{"formula": "intermetallic La₂Au₃In₅", "sg": "Cmc2₁, #36", "xc": "DFT (PBEsol)", "Allen–Dynes logarithmic average frequency [meV]": 7.6, "defect-free London length λL [nm]": 77, "clean-limit coherence length [nm]": 1145, "λ⟨ω²⟩ [meV²]": 45}
{"formula": "WMgYLiO₆", "sg": "P2₁, #4", "xc": "PBE0", "calculated Eg [eV]": 6.00}